formula & symmetry & system & theory & remark & net moment [μB/atom] \\
\hline
ZrCrN2 & P4/mmm & - & DFT (r2SCAN) & - & 0.77 \\
Pd3Ni4 & R3m & spins ferromagnetic & revPBE & - & 0.50 \\
NaLaVO₄ & I4mm & +3.6% shear strain between [001] and [100] & vdW-DF-C09 & - & 0.11 \\
Mn₃CoNi₄ & Cmmm & - & DFT (PBE) & doubtful & 1.84 \\
siderite (iron carbonate) & R3̄c & on the lattice of MgCO3 & DFT (PBEsol) & - & 0.80 \\
RbNiCl3 & P63/mmc & +2% uniaxial strain along [0001], other dimensions held & DFT (PBE) & - & 0.40 \\
barium iron niobate & Amm2 & - & rSCAN & - & 0.47 \\
RbMnW2O8 & C2/c & - & DFT (r2SCAN) & - & 0.33 \\
FeCoB₂ & Amm2 & +1.5% shear strain between [001] and [100] & DFT (PBE) & - & 0.20 \\
HfVO₄ & I4̄m2 & - & DFT (r2SCAN) & - & 0.17 \\
V₂GeO₄F₂ & Pnma & +2% biaxial strain in the (100) plane & hybrid DFT (HSE06) & - & 0.44 \\
PbMnTe₂ & C2/m & on the lattice of CaMnTe2 & DFT (PBE) & - & 0.00 \\